## monoclinic K₂MoO₄ in C2/m, monoclinic
hybrid DFT (HSE06) results
calculated bandgap energy: 5.88 eV

## orthorhombic CHfNb in Pmn2₁, orthorhombic
DFT (r2SCAN) results
calculated bandgap energy: 0.00 eV